Calculated properties

Q: What does r²SCAN+D3(BJ)+SOC give for a two-dimensional crystal of Sn<sub>4</sub>PtS<sub>9</sub>Se in Cm (1-layer)?
A: The cleavage energy is 0.30 J/m2.

Q: What does PBEsol+D3 give for a two-dimensional crystal of gamma-indium(II) selenide in R3m (2-layer slab)?
A: The cleavage energy is 0.36 J/m2.